First-principles data

Formula  Space group  Case  Functional  Remark  Result
CaFe6Ge6  P6/mmm  -  PBEsol  doubtful  near-Fermi-level density of states (DOS, window half-width ≈ 0.4 eV) 0.740 states/eV per atom; maximum local spin moment 1.573 μB
HfZrCS  R3m  neutral Hf vacancy, 28-atom cell  r2SCAN  -  near-Fermi-level density of states (DOS, window half-width ≈ 0.4 eV) 0.321 states/eV per atom
D019 Mg₃Y  No. 194  neutral hydrogen in an interstitial position (Hᵢ), cell size N_atoms = 24  HSEsol  -  near-Fermi-level density of states (DOS, window half-width ≈ 0.4 eV) 0.563 states/eV per atom
rhombohedral Ca₂Rh₃Al  No. 166  neutral aluminum vacancy defect (v_Al), cell size N_atoms = 24  PBEsol  -  near-Fermi-level density of states (DOS, window half-width ≈ 0.4 eV) 0.763 states/eV per atom
2H-TaSe2  P63/mmc  Mg substituting for Ta, 1 in 8  r2SCAN+D3(BJ)  doubtful: the cells may differ in a second way, such as a distortion that only some of them made, so their differences needn't come from the stated change  near-Fermi-level density of states (DOS, window half-width ≈ 0.4 eV) 0.517 states/eV per atom
Mg6Sb2N  Fm-3m  -  PBEsol  -  near-Fermi-level density of states (DOS, window half-width ≈ 0.4 eV) 0.416 states/eV per atom
tetragonal Zn₂CdInGa₂  No. 99  -  r2SCAN  -  near-Fermi-level density of states (DOS, window half-width ≈ 0.4 eV) 0.348 states/eV per atom
monoclinic Sc₆Sb₃AsSe₂  No. 12  -  HSE06  -  near-Fermi-level density of states (DOS, window half-width ≈ 0.4 eV) 0.316 states/eV per atom